Computed values

1. wurtzite ZnO (0001) slab model (space group P63mc, 10 cation layers, no substrate), uncovered surfaces: r2SCAN+rVV10 (remark: not checked against measurements; the relaxation didn't fully converge) average bond length of 4-fold coordinated O at the positive polar surface 1.96 Å, mean Bader partial charge on oxygen atoms bridging 4 cations at the face toward which the polarization points -1.28 e
2. isolated slab with 6 metal-atom layers built from bulk ferroelectric Pca21 HfO₂ in the (010) orientation, polar axis: c, adsorbed H₂O: 4 per face, cell area: 26 Å²: r2SCAN+rVV10 (remark: not checked against measurements) ⟨M–O⟩ bond length of 4-coordinated surface O atoms 2.16 Å, mean QTAIM charge of surface O with 4 nearest-neighbour cations -1.34 e, mean OH–cation bond distance for surface OH with 1 cation neighbour 2.01 Å, mean QTAIM charge of surface OH with 1 nearest-neighbour cation -0.66 e, mean d(M–OH) for surface OH bonded to 2 cations 2.13 Å, avg. OH Bader charge (at the surface, bound to 2 cations) -0.67 e
3. unsupported 6-cation-layer ZrO₂ (001) slab cleaved from the tetragonal P42/nmc phase, 2 O replaced with 2 NH per face per 26 Å² surface unit cell, indices based on a 3.6 × 3.6 × 5.2 Å unit cell: r2SCAN+rVV10 (remark: not checked against measurements) ⟨M–O⟩ bond length of 4-coordinated surface O atoms 2.24 Å, mean QTAIM charge of surface O with 4 nearest-neighbour cations -1.35 e
4. a free-standing (111) film of 5 cation layers cut from polar orthorhombic (Pca21) Hf0.5Zr0.5O2, polar axis c, Hf and Zr in alternate planes, with 1 × (O replaced by 2 F) on each face per 45 Å² cell: r2SCAN+rVV10 (remark: not checked against measurements) average bond length of 4-fold coordinated O at the positive polar surface 2.17 Å, mean Bader partial charge on oxygen atoms bridging 4 cations at the face toward which the polarization points -1.34 e
5. freestanding MgO thin film with (210) surfaces and 16 cation layers derived from the Fm-3m rocksalt structure, uncovered surfaces: r2SCAN+rVV10 (remark: not checked against measurements) ⟨M–O⟩ bond length of 4-coordinated surface O atoms 2.06 Å, mean QTAIM charge of surface O with 4 nearest-neighbour cations -1.66 e, ⟨M–O⟩ bond length of 5-coordinated surface O atoms 2.04 Å, mean QTAIM charge of surface O with 5 nearest-neighbour cations -1.66 e